DFT results

1. ML Bi2Te3/Tl(0001) interface: r2SCAN+rVV10 with HSE06 band edges (remark: this method failed a lab check: a barrier's change between two contacts, against spectra) hole barrier 1.50 eV
2. AlN(10-10) (P6_3mc) deposited on RbLuS2(10-11) (R-3m): r2SCAN+rVV10 work of separation 0.803 J/m², shortest distance across 2.19 Å, interface dipole 1.81 eV
3. InSe(0001) (R3m) deposited on AlInN2(110) (Pmc2_1) [wurtzite (10-10)]: r2SCAN+rVV10 work of separation 0.420 J/m², shortest distance across 2.89 Å, interface dipole -0.307 eV
4. P-6m2 NbN(10-12) on I-4 Cu2ZnSnSe4(001), fit 4: r2SCAN+rVV10 (remark: this method failed a lab check: work of separation) work of separation 3.16 J/m²
5. In(101) on TaN-ended TaN(10−11) (tungsten carbide structure): r2SCAN+rVV10 work of separation 1.89 J/m², work of adhesion (at most twice the metal's surface energy) 1.03 J/m², contact angle 0 degrees, spacing 2.31 Å
6. Imm2 Cu2SnTe3(010) on Fm-3m Cu(110), fit 2: r2SCAN+rVV10 work of separation 1.74 J/m², shortest distance across 2.46 Å, contact potential 0.0452 eV
7. amorphous SiO2 with a Zn3Hf metal gate: DFT (r2SCAN) (remark: a learned potential made the glass) effective work function 3.88 eV, work function of the parted electrode 4.05 eV, unrelaxed work of separation 0.498 J/m²
8. LaTaO4(100) (P2_1/c) deposited on CuInS2(110) (I-42d): r2SCAN+rVV10 work of separation 0.912 J/m², shortest distance across 2.06 Å, interface dipole -1.67 eV
9. NbFeSb(110) (F-43m)/Sr2In2O5(100) (Ima2) heterojunction, coincidence cell 2: r2SCAN+rVV10 with HSE06 band edges valence offset (film less substrate) 0.469 eV, conduction offset (film less substrate) -0.573 eV
10. Fm-3m TaN(100) on C2/m CuAl(001), fit 3: r2SCAN+rVV10 work of separation 2.08 J/m², shortest distance across 2.09 Å, contact potential -1.38 eV
11. Ca3Pt on amorphous ZrO2: DFT (r2SCAN) (remark: a learned potential made the glass; this method failed a lab check: effective work function on HfO₂) effective work function 3.51 eV
12. Ag(110) (Fm-3m)/BaSnO3(110) (Pm-3m), coincidence cell 2: r2SCAN+rVV10 with HSE06 band edges (remark: this method failed a lab check: a barrier's change between two metals on one substrate) electron barrier -0.309 eV, hole barrier 2.89 eV